First-principles data

H₂O/porous h-BN (one molecule, free-standing monolayer, one six-atom ring removed, one H on each of the 6 pore-edge atoms) by r²SCAN+rVV10 (remark: r2SCAN+rVV10 missed its lab check on the few such cases measured) -> permeation transition-state energy relative to the gas phase 0.72 eV, physisorption binding energy E_b (negative for a bound state) -0.232 eV, activation energy for permeation from the physisorbed state 0.95 eV
SiH₂Cl₂/Mo(111) adsorption system by r²SCAN+rVV10//rev-vdW-DF2 (remark: the same calculation in rev-vdW-DF2 missed its lab check; some starts fell apart, so it may be short-lived) -> energy of adsorption (negative = exothermic) -2.24 eV, reaction energy to form it from the gases HCl, SiH₄ and H₂ -3.91 eV
Hf(OtBu)4 adsorbed on bare W(110), coverage 0.67 per nm², intact by r²SCAN+rVV10 -> shortest bond from adsorbate Hf to surface W 2.77 Å, shortest bond from adsorbate H to surface W 2.14 Å, shortest bond from adsorbate O to surface W 2.11 Å, largest Δr(Hf–O) upon adsorption 0.281 Å, largest Δr(C–O) upon adsorption 0.044 Å, largest Δr(C–H) upon adsorption 0.026 Å
decomposition of surface-bound Ru(cyclo-CCH₂CH₂CHCHCH₂CH₂CH) to adsorbed Ru and adsorbed cyclo-CCH₂CH₂CHCHCH₂CH₂CH on ruthenium (0001) by r²SCAN+rVV10//rev-vdW-DF2 (remark: this method puts whole depositions too far uphill) -> reaction energy with each species adsorbed separately -0.18 eV